DFT results

formula & space group & case & method & remark & result & experiment \\
\hline
ordered Sc$_{0.5}$In$_{0.5}$N & R3m, rhombohedral & - & PBE & - & cell volume per atom 15.2 Å3/atom & - \\
TiSi$_2$C$_3$ & I-4m2, tetragonal & - & PBEsol & doubtful & effective mass of electrons 0.30 m0 & - \\
Al$_3$Cu & I4/mmm, tetragonal & - & PW91+SOC & - & DOS within ~0.2 eV of E$_F$ 0.336 states/eV per atom; average electron speed at the Fermi level 12.81 10⁵ m/s & - \\
vacancy-ordered double perovskite Cs$_2$GeCl$_6$ & - & in the Cs$_2$SnCl$_6$ lattice & r2SCAN & - & mean nearest-neighbor separation 2.628 Å; average of the 6 shortest interatomic distances from the Ge site 2.318 Å & - \\
AlH3 & R-3c & - & PET-OMAD-S (machine-learned potential) & - & bulk modulus 34 GPa & bulk modulus = 40 GPa \\
ordered ZnS$_{0.5}$Se$_{0.5}$ & P3m1, trigonal & - & PET-OMAD-S (machine-learned potential) & - & E$_f$ -0.74 eV/atom & - \\
c-BP & - & biaxially strained by -1.2% in the (001) plane & PBEsol & - & crystal density 3.056 g/cc; mean nearest-neighbor separation 1.946 Å; minimum distance from B to its nearest neighbors 1.946 Å; distance from B to its farthest first-shell neighbor 1.946 Å; relative change in the (001) interplanar spacing 0.567 % & unstrained BP (cubic, F-43m): density = 2.97 g/cm³ (theoretical density) \\
Ta$_2$VC$_3$ & P-3m1, trigonal & - & r2SCAN & - & E$_f$ -0.65 eV/atom & - \\
zinc-blende InP & F-43m & +2.4% uniaxial strain along [111], other dimensions held & PBE & - & calculated minimum vertical band gap 0.259 eV & unstrained InP (F-43m): band gap = 1.35 eV (300 K) \\
chalcopyrite GaP$_{0.5}$As$_{0.5}$ & - & - & PBEsol & - & cell volume per atom 21.3 Å3/atom & - \\
zinc-blende GaP & F-43m & -0.75% biaxial strain in the (001) plane & PBE0@PBE & - & calculated minimum vertical band gap 3.546 eV & unstrained GaP (F-43m): smallest direct gap = 2.77 eV (298 K, spectroscopic ellipsometry) \\
fluorite-type ScH2 & Fm-3m & - & PBE & - & DOS within ~0.2 eV of E$_F$ 0.242 states/eV per atom; average electron speed at the Fermi level 5.479 10⁵ m/s & - \\